DFT results

Calculations on a monoclinic MnFe3Ni2(001) slab [C2/m] (t_film = 5.2 Å) with MEAM (force field) yield a γ_surf of 2.08 J m⁻².
With SevenNet-0 (machine-learned potential), we obtain for an orthorhombic ZrWGe(100) slab [Pnma] (t_film = 14.0 Å) a γ_surf of 2.47 J m⁻².